According to PBEsol on HSE06 geometries, the Li(i)-Pt(Si) complex in diamond cubic elemental silicon in Fd-3m (charge 0, spin 1/2, about C1 symmetry, nucleus: Si with 4 Si at 2.35 to 2.36 Å, 3.86 Å from the atom with the most spin, mean of 2 alike) (remark: the ground state is unsure; the isotropic part lacks core polarization) has a Fermi-contact hyperfine coupling a for silicon-29 of -19.4 MHz and a silicon-29 dipolar hyperfine coupling constant (A∥ − A_iso)/2 of -2.89 MHz. According to DD-PBE0 on HSE06 geometries, the Be(Si)-B(Si) complex in 4H-carborundum (4H polytype, charge 0, spin 1/2, on the hexagonal site of Si and the hexagonal site of Si, about C1 symmetry, nucleus: Si with 4 C at 1.86 to 1.90 Å, 1.86 Å from the atom with the most spin) (remark: the cell is far too small for this state; the isotropic part lacks core polarization) has a Fermi-contact hyperfine coupling a for silicon-29 of 7.61 MHz and a silicon-29 dipolar hyperfine coupling constant (A∥ − A_iso)/2 of -0.12 MHz.